Simulation summary

r2SCAN+rVV10 gives the reaction GaCH3* → Ga* + CH3* (decomposition of an adsorbed fragment; the group's CH3 moves to a surface Ge atom that is two bonds from its site) bridging the two atoms of one dimer (Ge and Ge) on otherwise adsorbate-free Ge(001)-(2×1) (in-plane supercell area 2.56 nm²) (remark: the initial surface has a lower form; the surface rearranged as it relaxed) a zero-point correction to the reaction energy of 0.03 eV.